Computed values

- La₂TaNb₃Au₄ in C222: DFT-PBEsol density of states within about 0.2 eV of the Fermi level 1.275 states/eV per atom
- Ta2VMoGa2 in P-4m2: DFT-PBEsol (remark: without LO-TO splitting) top optical phonon 302 cm⁻¹
- Li₂YLuS₄ in I4̄m2: PET-MAD-S 1.6+D3(BJ) (machine-learned potential) transverse speed of sound in a polycrystal 3.129 km/s, elastic Debye temperature 381.8 K
- CuYSn in P6₃mc: MS2 density of states within about 0.2 eV of the Fermi level 0.157 states/eV per atom
- GaAl₂PAs₂ in Immm: DFT (r2SCAN) lowest optical phonon at the zone centre (negative if imaginary) 75.43 cm⁻¹
- TaRu₃ in I4/mmm, lattice parameters set to WRu₃ values: hybrid DFT (HSE06) density of states within about 0.2 eV of the Fermi level 0.711 states/eV per atom, mean Fermi velocity 6.169 10⁵ m/s
- MgZnGe₂O₆ in C2/c: rMS-RPBEl (remark: doubtful: it includes the strain energy of another functional's geometry) energy of formation -1.7 eV per atom
- In₄BPSb₄ in R3m: hybrid DFT (HSE06) calculated band gap 0.0 eV
- K₂HSBr in P2₁/m: DFT (r2SCAN) mean electron mass 0.41 electron masses
- Sc2SiGe in Amm2, +3.38% shear strain between [010] and [001]: DFT-PBEsol density of states within about 0.2 eV of the Fermi level 0.512 states/eV per atom, mean Fermi velocity 4.363 10⁵ m/s, energy relative to the unstrained cell 3.929 meV/atom, shear stress 2.046 GPa
- Hg₄SSeTe₂ in P3m1: Stillinger-Weber (force field) bulk modulus 49 GPa
- Cu₂MgGeSe₄ in I4̄: DFT (r2SCAN) volume 23 Å³ per atom